Simulation summary

Formula & Space group & System & Theory & Computed lowest direct bandgap [eV] & observed \\
\hline
Bi4GeTe7 & P-3m1 & on the r2SCAN+rVV10 structure & HSE06 & 0.95 & band gap = 0.21 eV (electrical resistivity) \\